[r2SCAN+rVV10] pristine W(110), reaction [I]* + MoCl5 → Cl* + [I]MoCl4* at a full inhibitor layer of iodoethane (bound by EtI → C2H4* + I* + ½ H2; 2.7 per nm²), 1.48 nm² cell (remark: not checked against measurements): ΔE, separated reactants → adsorbed products = -1.39 eV, ΔEr for non-interacting reactants going to non-interacting products = 1.30 eV
[ωB97M-V//r2SCAN+rVV10] bare α-Al2O3(0001), etch step *OH + *OH → *O + H2O(g) (H2O forming from OH and a neighbouring OH; once the site has reacted with 2 HCl), 1.37 nm² cell (remark: not checked against measurements; other bonds change too; the initial surface may have a lower form): reaction energy to separated products at the most favourable site found = 2.82 eV
[optB88-vdW//rev-vdW-DF2] loss of one F atom from adsorbed PF2 to the Rh(211) surface, leaving PF* and F* (remark: not checked against measurements): reaction energy with each species adsorbed separately = -0.69 eV
[HSE06-D3(BJ)//r2SCAN+rVV10] amorphous SiO2 with 4.1 OH per nm², reaction O-H* + SiH(NMe2)3 → O-SiH(NMe2)2* + HNMe2 (SiH(NMe2)3 = tris(dimethylamino)silane), 1.45 nm² cell (remark: not checked against measurements; one patch of a glass that a learned potential made; the slab has a lower form): ΔE, separated reactants → adsorbed products = -1.28 eV, ΔEr for non-interacting reactants going to non-interacting products = -1.04 eV, E_des of the gaseous product = 0.24 eV
[rev-vdW-DF2//r2SCAN+rVV10] Mo(110) with 0.9 F/nm² on the terrace, etch step *MoF4 + *F → MoF5(g) (the Mo is an adatom, and takes F from the terrace), 1.12 nm² cell (remark: not checked against measurements; the open-shell product is less sure): reaction energy to the separated products = 4.65 eV, desorption energy of the volatile product = 3.72 eV, energy cost of releasing the gaseous product from its lowest adsorbed form found = 3.99 eV
[r2SCAN+rVV10//rev-vdW-DF2] reaction Hf(N(CH3)2)2N* → Hf(N(CH3)2)2* + N* on Hf/N-terminated HfN(100) (remark: this method puts whole depositions too far uphill; the program warned about an electronic state): reaction energy with each species adsorbed separately = 2.53 eV
[r2SCAN+rVV10//rev-vdW-DF2] the reaction SiCl3I* → SiCl3* + I* on Ru/Si-terminated CsCl-type RuSi(110) (remark: not checked against measurements): reaction energy with each species adsorbed separately = -1.77 eV
[optB88-vdW//rev-vdW-DF2] SiH3OH(ads) → SiH3(ads) + OH(ads) on Mo5Si3(110) with Si termination (remark: not checked against measurements): reaction energy with each species adsorbed separately = -0.39 eV